formula & symmetry & theory & computed direct gap Eg^dir [eV] \\
\hline
AgHg₂AlTe₄ & I-42m, No. 121 & HSE & 0.92 \\